Simulation summary

formula & system & method & remark & result \\
\hline
β-Si$_{3}$N$_{4}$ (0001) facet functionalized with NH$_{2}$ at 6.0/nm² and NH at 6.0/nm² & Zn atom (bonded to 2 C, and to N of the surface) of intact adsorbed ZnMe2, adsorbate coverage of 0.67 per nm² & HSE06 ΔSCF on r²SCAN+rVV10 geometries & its lab check passed, but had no case like this; its calibration, in a metal, may not carry over & binding energy E$_{b}$ of the zinc 2p3/2 level with respect to the vacuum level of the surface without adsorbates (calibrated to one measured line) 1025.48 eV \\
the gas-phase protolysis TaBr5 + N2H4 → Ta(NH2NH)Br4 + HBr & - & transition-state theory with Eckart tunneling on ωB97M-V//ωB97X-D3(BJ) & this method missed its lab check on rates; overstated, as the saddle lies below the reactants & log10(k$_{∞}$/cm³ molecule⁻¹ s⁻¹) at 100 °C -12.2; log10(k$_{∞}$/cm³ molecule⁻¹ s⁻¹) at 200 °C -12.9; log10(k$_{∞}$/cm³ molecule⁻¹ s⁻¹) at 300 °C -13.3; log10(k$_{∞}$/cm³ molecule⁻¹ s⁻¹) at 400 °C -13.6 \\